DFT results

Au12In5Si2 in C2/m; r²SCAN; free-carrier plasma frequency 4.05 eV; root-mean-square Fermi velocity 7.37 ×10⁵ m/s; ρ0 × λ 23.8 ×10⁻¹⁶ Ω m²; minimum unscreened plasma frequency 3.76 eV; maximum plasma energy ħω_p 4.42 eV; best-axis ρλ 21.2 ×10⁻¹⁶ Ω m²
GdBi4O8 in Cm; r²SCAN; free-carrier plasma frequency 0.39 eV; root-mean-square Fermi velocity 1.62 ×10⁵ m/s; ρ0 × λ 591 ×10⁻¹⁶ Ω m²; minimum unscreened plasma frequency 0.11 eV; maximum plasma energy ħω_p 0.64 eV; best-axis ρλ 224 ×10⁻¹⁶ Ω m²
SrPd2Si2 in Fddd; r²SCAN; free-carrier plasma frequency 3.78 eV; root-mean-square Fermi velocity 4.76 ×10⁵ m/s; ρ0 × λ 17.3 ×10⁻¹⁶ Ω m²; minimum unscreened plasma frequency 3.63 eV; maximum plasma energy ħω_p 4.02 eV; best-axis ρλ 15.0 ×10⁻¹⁶ Ω m²
CoRh2Ir in Cm; r²SCAN; free-carrier plasma frequency 4.85 eV; root-mean-square Fermi velocity 3.46 ×10⁵ m/s; ρ0 × λ 8.06 ×10⁻¹⁶ Ω m²; minimum unscreened plasma frequency 3.41 eV; maximum plasma energy ħω_p 6.46 eV; best-axis ρλ 4.89 ×10⁻¹⁶ Ω m²